compound	space group	system	functional	bulk modulus K [GPa]
Ga3SbPAs	Pmm2, #25	superlattice with 1/1 periodicity	PET-OMat-S (machine-learned potential)	57